Simulation summary

Au2NaF7 (C2/c, #15); r2SCAN + SOC; valence-band spin splitting 0.00 meV; valence-band spin-splitting coefficient α 0.00 eV Å; spin splitting of the conduction band 0.00 meV; conduction-band spin-splitting constant α 0.00 eV Å
Na2ZnS2 (Ibam); DFT (r2SCAN); electron occupation of the 3d subshell per zinc atom 10; occupied Zn 3d band centre relative to the VBM -5.92 eV; electron occupation of the 3p subshell per sulfur atom 5.3; occupied S 3p band centre relative to the VBM -1.53 eV
Ga8Pt3Ba3 (Immm, #71); DFT (r2SCAN) (remark: metallic, and in good metals electrons carry most of the heat); B/G 1.84; longitudinal elastic wave velocity (v_l) 3.52 km/s; transverse elastic wave velocity v_t 1.98 km/s; mean sound velocity v_m 2.20 km/s; Debye temperature (Θ_D) 231 K; glass limit of κ_lat 0.52 W/(m·K)
RuRbF5 (C2/c, #15); DFT (r2SCAN); Ru NQCC (absolute value) 215 MHz; highest zero-field quadrupole resonance frequency of the Ru nuclei 61.2 MHz
TbNi10Si2 (P4/nmm); DFT (r2SCAN); product of resistivity and electron mean free path along the least favourable axis 18.4 ×10⁻¹⁶ Ω m²; degree of transport spin polarisation 33 %
CuSrKH4 (P21/m, #11); DFT (r2SCAN); shortest Cu–H distance 1.60 Å; shortest Sr–H distance 2.52 Å; shortest K–H distance 2.82 Å
LaZn2Al6 (P4/mmm); DFT (r2SCAN); K_0 82 GPa
CaNiPuS3 (Cmcm); DFT (r2SCAN); unsigned on-site spin magnetic moment (Ni, w/ SOC) 0.63 Bohr magnetons; unsigned on-site spin magnetic moment (Pu, w/ SOC) 4.27 Bohr magnetons; total spin mag. moment incl. SO coupling 3.86 μB per formula unit
ReEuBa2O6 (I4/m, #87); DFT (r2SCAN); density of states at the Fermi level with spin-orbit coupling 0.50 per eV per atom
VLiRb2Br6 (C2/m, #12); r2SCAN+U+rVV10; calculated min. direct gap 1.59 eV
Sn2Co2Sc (Pmmn, #59); DFT (r2SCAN); product of resistivity and electron mean free path along the least favourable axis 44.9 ×10⁻¹⁶ Ω m²
SnZnCaAs2 (Cmc21, #36); DFT (r2SCAN); B/G 1.74; longitudinal elastic wave velocity (v_l) 4.04 km/s; transverse elastic wave velocity v_t 2.30 km/s; mean sound velocity v_m 2.56 km/s; Debye temperature (Θ_D) 262 K; glass limit of κ_lat 0.57 W/(m·K)